According to HSE06 on r2SCAN geometries, an O atom (bonded to 2 Ga and 1 Zn; 3.32 Å from the defect) at an O vacancy holding two H (charge +2; as one H on metal and a hydroxyl; the missing O was bonded to 2 In and 2 Ga; nearest metals Ga at 1.8 Å, In at 2.0 Å, Ga at 2.4 Å, In at 2.6 Å and In at 3.7 Å) in amorphous InGaZnO4 quenched at 270 K/ps (remark: such values missed their lab check; a learned potential made the glass) has a ¹⁷O C_Q of 5.31 MHz.